DFT-r2SCAN run on AuZn12Ga6 in R-3 finished: field gradient Vzz (Au) = 27.5 ×10²¹ V/m², field gradient's asymmetry (Au) = 0.00, quadrupole coupling size (Au) = 363 MHz, highest NQR line (Au) = 182 MHz
DFT-r2SCAN run on La3Au2Ge4 in C2/m finished: field gradient Vzz (Au) = 28.9 ×10²¹ V/m², field gradient's asymmetry (Au) = 0.11, quadrupole coupling size (Au) = 382 MHz, highest NQR line (Au) = 192 MHz
DFT-r2SCAN run on Pt2HfAl in P6_3/mmc finished: field gradient Vzz (Pt) = -13.4 ×10²¹ V/m², field gradient's asymmetry (Pt) = 0.00
DFT-r2SCAN run on La2AgAuSn2 in P3m1 finished: field gradient Vzz (Au) = 18.3 ×10²¹ V/m², field gradient's asymmetry (Au) = 0.00, quadrupole coupling size (Au) = 242 MHz, highest NQR line (Au) = 121 MHz
DFT-r2SCAN run on LaMg2PtSn in I4mm finished: field gradient Vzz (Pt) = -15.1 ×10²¹ V/m², field gradient's asymmetry (Pt) = 0.00
DFT-r2SCAN run on AuInO2 in P63/mmc finished: field gradient Vzz (Au) = -28.4 ×10²¹ V/m², field gradient's asymmetry (Au) = 0.00, quadrupole coupling size (Au) = 376 MHz, highest NQR line (Au) = 188 MHz
r2SCAN+rVV10 run on HgGa2Br6 in C2/c finished: field gradient Vzz (Hg) = -13.3 ×10²¹ V/m², field gradient's asymmetry (Hg) = 0.07, quadrupole coupling size (Hg) = 124 MHz, highest NQR line (Hg) = 62.3 MHz
DFT-r2SCAN run on La2PtSn in Amm2 finished: field gradient Vzz (Pt) = 29.5 ×10²¹ V/m², field gradient's asymmetry (Pt) = 0.17
DFT-r2SCAN run on Sr5AuZn2 in I4/mcm finished: field gradient Vzz (Au) = -14.7 ×10²¹ V/m², field gradient's asymmetry (Au) = 0.00, quadrupole coupling size (Au) = 194 MHz, highest NQR line (Au) = 97.0 MHz
r2SCAN+U run on AlCrIrO6 in P42nm finished: field gradient Vzz (Ir) = -32.7 ×10²¹ V/m², field gradient's asymmetry (Ir) = 0.85, quadrupole coupling size (Ir) = 646 MHz, highest NQR line (Ir) = 360 MHz
DFT-r2SCAN run on Ag4Au4Sn in I4/mmm finished: field gradient Vzz (Au) = -3.00 ×10²¹ V/m², field gradient's asymmetry (Au) = 0.20, quadrupole coupling size (Au) = 39.6 MHz, highest NQR line (Au) = 20.0 MHz
DFT-r2SCAN run on Fe3RhIr3 in P63/m finished: field gradient Vzz (Rh) = 0.85 ×10²¹ V/m², field gradient Vzz (Ir) = 1.92 ×10²¹ V/m², field gradient's asymmetry (Ir) = 0.53
DFT-r2SCAN run on BaScPt2Al in I-4m2 finished: field gradient Vzz (Pt) = 33.7 ×10²¹ V/m², field gradient's asymmetry (Pt) = 0.48
DFT-r2SCAN run on GdOs2GeSi in I4mm finished: field gradient Vzz (Os) = 16.5 ×10²¹ V/m², field gradient's asymmetry (Os) = 0.57
DFT-r2SCAN run on Pd3PtAg in C2/m finished: field gradient Vzz (Pt) = -5.58 ×10²¹ V/m², field gradient's asymmetry (Pt) = 0.29, field gradient's asymmetry (Ag) = 0.19
DFT-r2SCAN run on Ca2Ir2Ge in C2/c finished: field gradient Vzz (Ir) = -25.6 ×10²¹ V/m², field gradient's asymmetry (Ir) = 0.58
r2SCAN+rVV10 run on IrPdSb6 in C2/m finished: field gradient Vzz (Ir) = -3.12 ×10²¹ V/m², field gradient's asymmetry (Ir) = 0.96, quadrupole coupling size (Ir) = 61.6 MHz, highest NQR line (Ir) = 35.2 MHz
r2SCAN+U run on Ag4MnCl7 in P1 finished: field gradient Vzz (Mn) = -1.17 ×10²¹ V/m², field gradient's asymmetry (Mn) = 0.63, quadrupole coupling size (Mn) = 9.35 MHz, highest NQR line (Mn) = 2.63 MHz
DFT-r2SCAN run on Ba2CuAu in Pmc21 finished: field gradient Vzz (Au) = 19.2 ×10²¹ V/m², field gradient's asymmetry (Au) = 0.72
DFT-r2SCAN run on Li5Au2Tl in I4/mmm finished: field gradient Vzz (Au) = 7.26 ×10²¹ V/m², field gradient's asymmetry (Au) = 0.00, quadrupole coupling size (Au) = 96.0 MHz, highest NQR line (Au) = 48.0 MHz
DFT-r2SCAN run on Mg2PtSi2 in C2/m finished: field gradient Vzz (Pt) = 19.9 ×10²¹ V/m², field gradient's asymmetry (Pt) = 0.42
r2SCAN+rVV10 run on Y2Sc3Sb2 in C2/m finished: field gradient Vzz (Y) = -3.95 ×10²¹ V/m², field gradient's asymmetry (Y) = 0.12, field gradient Vzz (Sb) = 7.64 ×10²¹ V/m², field gradient's asymmetry (Sb) = 0.95, quadrupole coupling size (Sb) = 100 MHz, highest NQR line (Sb) = 26.8 MHz
DFT-r2SCAN run on CuAu4Si in P4/mmm finished: field gradient Vzz (Au) = 2.58 ×10²¹ V/m², field gradient's asymmetry (Au) = 0.38, quadrupole coupling size (Au) = 34.1 MHz, highest NQR line (Au) = 17.5 MHz
DFT-r2SCAN run on V3NiIr2 in Cmmm finished: field gradient Vzz (Ir) = 5.09 ×10²¹ V/m², field gradient's asymmetry (Ir) = 0.28
DFT-r2SCAN run on Sc4PtAgAu2 in R-3m finished: field gradient Vzz (Pt) = 6.46 ×10²¹ V/m², field gradient's asymmetry (Pt) = 0.00, field gradient Vzz (Au) = 2.61 ×10²¹ V/m², field gradient's asymmetry (Au) = 0.00
DFT-r2SCAN run on YIrPdSi2 in I-4m2 finished: field gradient Vzz (Ir) = -10.1 ×10²¹ V/m², field gradient's asymmetry (Ir) = 0.00, quadrupole coupling size (Ir) = 200 MHz, highest NQR line (Ir) = 99.9 MHz
DFT-r2SCAN run on IrAu4Zn5 in P4/mmm finished: field gradient Vzz (Ir) = 10.9 ×10²¹ V/m², field gradient's asymmetry (Ir) = 0.00, quadrupole coupling size (Ir) = 216 MHz, highest NQR line (Ir) = 108 MHz
DFT-r2SCAN run on CaAu4Al4 in P4_2/nmc finished: field gradient Vzz (Au) = -18.8 ×10²¹ V/m², field gradient's asymmetry (Au) = 0.09
DFT-r2SCAN run on BaAu2Zn in R-3m finished: field gradient Vzz (Au) = 23.1 ×10²¹ V/m², field gradient's asymmetry (Au) = 0.00
DFT-r2SCAN run on Hf2Co2Pt in P4/mbm finished: field gradient Vzz (Pt) = 32.3 ×10²¹ V/m², field gradient's asymmetry (Pt) = 0.00
r2SCAN+rVV10 run on BaPdAuSb2 in P21/m finished: field gradient Vzz (Au) = -4.28 ×10²¹ V/m², field gradient's asymmetry (Au) = 0.06, quadrupole coupling size (Au) = 56.6 MHz, highest NQR line (Au) = 28.3 MHz
DFT-r2SCAN run on Ba3Ir4Ga4 in I-43m finished: field gradient Vzz (Ir) = -16.5 ×10²¹ V/m², field gradient's asymmetry (Ir) = 0.00